Simulation summary

Within LDA, Cs6OSe2 (P-3m1) (pressurized to 1 GPa) is found to have a volume of 33.2 Å³/atom.